Computed values

compound	symmetry	case	theory	remark	result
rhombohedral Bi	R-3m	-	DFT-PBE	doubtful	mean density of states in a window of roughly ±0.2 eV centred on EF 0.046 states/eV per atom
2H-TaS2	-	nanosheet, layer count 1	vdW-DF-cx	-	mean density of states in a window of roughly ±0.2 eV centred on EF 0.757 states/eV per atom
C1 Nb1	P63/mmc	(0001) face, 11.1 Å thick	DFT-PBE	-	mean density of states in a window of roughly ±0.2 eV centred on EF 0.634 states/eV per atom
NbWS4	Cm	-	optB88-vdW	-	mean density of states in a window of roughly ±0.2 eV centred on EF 0.465 states/eV per atom
NaCl-type HoBi	-	(001) face, 6.3 Å thick	DFT-PBE	doubtful: the cells may be in different spin or electronic states, so their differences needn't come from the stated change	mean density of states in a window of roughly ±0.2 eV centred on EF 2.541 states/eV per atom; spin polarization around the Fermi energy -94.51 %; largest on-site spin moment 3.929 μB
C1 N1 Zr3	-	film with its surfaces parallel to the (0001) planes, thickness ≈ 10 Å	DFT-PBEsol	-	mean density of states in a window of roughly ±0.2 eV centred on EF 0.729 states/eV per atom
Ni1 Si2 Ti1	Pmn21	(100) face, 9.5 Å thick	DFT-r2SCAN	-	mean density of states in a window of roughly ±0.2 eV centred on EF 0.445 states/eV per atom
CuAl2-type Zr2Ni	-	-	DFT-PBEsol	-	mean density of states in a window of roughly ±0.2 eV centred on EF 1.087 states/eV per atom
Mo3 Nb2	C2/m	-	WC	-	mean density of states in a window of roughly ±0.2 eV centred on EF 0.552 states/eV per atom
Li2CuO2	Immm	-	SCAN	-	mean density of states in a window of roughly ±0.2 eV centred on EF 0.606 states/eV per atom
R8 Ge	R-3	(11-20) face, H-terminated 16.0 Å slab	DFT-PBE	doubtful	mean density of states in a window of roughly ±0.2 eV centred on EF 0.030 states/eV per atom
In1 Te1	-	film with its surfaces parallel to the (110) planes, thickness ~13 Å, Hg replacing the outermost In atoms	DFT (LDA)	-	mean density of states in a window of roughly ±0.2 eV centred on EF 0.306 states/eV per atom